Within RPBE//r²SCAN+rVV10, the reaction O(surface) + H2S(g) → S(surface) + H2O(g) on initially bare tetragonal SrTiO3(001), TiO2-ended, after replacing 14.9 O per nm² by S (surface area of 1.21 nm² per cell) (remark: not checked against measurements; a rebuilt layer, which a real surface needn't reach) is found to have a mean reaction energy between zero coverage and this coverage of 0.08 eV and a mean ΔE_rxn from 9.9 nm⁻² up to this coverage of 0.20 eV.
The etch step (*Si)2(*SiF)SiF + F(g) → (*Si)2SiF2 + *SiF• (F• breaking the Si-Si dimer bond) on F-terminated Si(100)-(2×1), one F per dimer atom (surface area of 1.18 nm² per cell) was studied in r²SCAN+rVV10, where its length of the newly formed Si-F bond in the product equals 1.59 Å.
Within HSE06 on r²SCAN+rVV10 geometries, polar orthorhombic (Pca21) ZrO2 with Ca on 3.12% of the cation sites and Nb on 6.25% of the cation sites (stress-free, one quasi-random Zr29Nb2CaO64 cell, lowest unconstrained path found for polarization reversal in 32 formula units) is found to have a calculated bandgap energy (at the transition state) of 4.80 eV.
A complex of a Zn dopant on an Al site and interstitial H (Zn_Al–H_i) in alpha-Al2O3 (R-3c) (charge +1, spin 1/2, about C1 symmetry, nucleus: O with 3 Al at 1.89 to 1.98 Å, with the most spin) was studied in r²SCAN on HSE06 geometries (remark: in a test radical the isotropic part was over 25% off the all-electron value), where its ¹⁷O A_iso equals -81.7 MHz and its ¹⁷O anisotropic HFCC A_aniso (A∥ = A_iso + 2A_aniso) equals -96.8 MHz.
Within DD-PBE0 on r²SCAN geometries, iron interstitial in amorphous Al2O3 (q = +3, midgap Fermi level, mean over the most stable site in each supercell) (remark: not checked against measurements; a learned potential made the glass; the glass settled further in some cells) is found to have an E_sol (ref. free Fe atom) of -2.67 eV.
Within r2SCAN, heavily doped ZnSe (F-43m) with 1.56% substitution of Zn by Na ([Na] = 3.4×10²⁰ cm⁻³) (neutral dopants arranged periodically, cell fixed to the undoped r2SCAN cell) (remark: not checked against measurements) is found to have a SOC-induced change in E_VBM − E_F (undoped host, rigid-band approximation, same hole concentration) of 0.066 eV.
the gas-phase dissociative ionization e⁻ + Hf(iPr)Cl3 → Hf(iPr)Cl2⁺ (rearranged) + Cl + 2 e⁻ was studied in CCSD(T)//ωB97X-D3(BJ) (remark: not checked against measurements), where its 0 K thermochemical threshold energy equals 12.03 eV.
An O atom (of a hydroxyl; neighbours Ga at 1.88 Å (which has 4 O), In at 2.14 Å (5 O); H at 1.007 Å; 1.01 Å from the defect) at interstitial H (charge +1; as a hydroxyl; nearest metals Ga at 2.4 Å, In at 2.7 Å, In at 2.7 Å, Ga at 3.0 Å and Zn at 3.3 Å) in amorphous In-Ga-Zn oxide (In:Ga:Zn = 1:3:2) (1 eV broadening, energy scale calibrated to ZnO's measured peak) was studied in LAK with a full core hole on r²SCAN geometries (remark: not checked against measurements; a learned potential made the glass), where its O K-edge XAS peak cross-section (1st of 3 peaks) equals 0.69 Mb, its O K-edge XAS intensity at the top of peak 2 of 3 (as a cross section) equals 0.94 Mb and its O K-edge XANES peak cross-section (peak 3 of 3) equals 1.45 Mb.
Within r²SCAN+rVV10, single B atom on free-standing h-BN (monolayer), four-atom vacancy of one N and its three neighbours, 6 rim atoms → O (remark: r2SCAN+rVV10 missed the one such barrier measured; the top is that of leaving the landing site, not of the opening itself; changing places with one of the sheet's atoms may be far easier) is found to have an energy barrier for passing through the sheet from the landing site of 2.37 eV, an E(TS) − E(sheet) − E(free atom) for passage through the sheet of -0.13 eV and an energy relative to an adatom on the pristine sheet, at the transition state for passing through of 0.50 eV.
the surface reaction SiH3CH3* → SiH2CH3* + H* on silicon-terminated NiSi2(111) precovered with 1.7 PF3/nm² (in-plane cell area 1.15 nm²) was studied in RPBE//rev-vdW-DF2 (remark: not checked against measurements; an adsorbed state may be short-lived), where its energy change of the surface reaction, each species adsorbed on its own equals -0.70 eV.
AlClF2 on the Al-terminated (110) surface of D0₂₃ ZrAl3 was studied in detailed balance with unit sticking on optB88-vdW//rev-vdW-DF2 (remark: the same calculation in rev-vdW-DF2 missed its lab check on binding energies), where its log₁₀ of the desorption rate coefficient in s⁻¹ at 200 °C equals -7.0, its log₁₀ of the desorption rate coefficient in s⁻¹ at 300 °C equals -2.8 and its log₁₀ of the desorption rate coefficient in s⁻¹ at 400 °C equals 0.1.
Within optB88-vdW//rev-vdW-DF2, Al(hfac)I2 adsorbed on Al/Cu-terminated η2-CuAl(001) (axes b < c < a) (hfac: hexafluoroacetylacetonate) (remark: the same calculation in rev-vdW-DF2 missed its lab check on binding energies) is found to have a Gibbs free energy change on adsorption (harmonic) at 200 °C and 10 Pa of -1.72 eV, a Gibbs free energy change on adsorption (harmonic) at 300 °C and 10 Pa of -1.41 eV and a Gibbs free energy change on adsorption (harmonic) at 400 °C and 10 Pa of -1.10 eV.
Within r2SCAN, substitutional Fe on the Ga site at the As-core undissociated 60° dislocation in cubic GaAs (F-43m) (Burgers vector 1/2⟨110⟩, line along ⟨110⟩, glide plane (111), core structure: glide set, with a 5/7 ring and a single period, one defect per 16.0 Å of line) (remark: this method missed its lab check in Si) is found to have a segregation energy to the dislocation for charge state 0, sign chosen so that positive means attraction of 0.34 eV.
Within r²SCAN ΔSCF on HSE06 geometries, a Hf atom (bonded to 6 O at 1.99 to 2.23 Å; 4.7 Å from the defect's centre; 1.6 Å into the amorphous HfO2 from the interface) at an O vacancy with added H (charge +3; 1.2 Å into the amorphous HfO2 from the interface) in a stack of a-HfO2 on a-Al2O3 (remark: atoms' shifts narrowly missed their lab check; one small model of the interface; includes a wider rearrangement of the stack; atoms move off their sites; the passivant doesn't stay bonded at the defect; the frozen core made Hf's shifts 21% too large in test molecules) is found to have a XPS binding-energy shift of Hf 4f from the same atom's defect-free value of 0.20 eV.
Within ωB97X-D3(BJ), the gas-phase TS for protolytic formation of Nb(PH2)F4 from NbF5 and PH3 with release of HF (reaction path with spin multiplicity 1) is found to have a distance between the H and F atoms of the bond being made of 1.16 Å and a Mayer bond order (MBO) of the H–F bond being formed of 0.45.
H in place of one Si atom in the top plane of the Si-terminated TaSi2(10-12) surface (H sits at the side of the vacancy, whose formation is included) was studied in BEEF-vdW on rescaled rev-vdW-DF2 geometries (remark: the same calculation in rev-vdW-DF2 missed its lab check on pure metals), where its defect formation energy of substitutional H at Si site, referenced to gaseous ½ H2 and elemental solid Si equals 0.78 eV and its segregation energy E_seg with respect to the same type of site at a depth of 4.2 Å (negative if this site is favoured) equals -1.82 eV.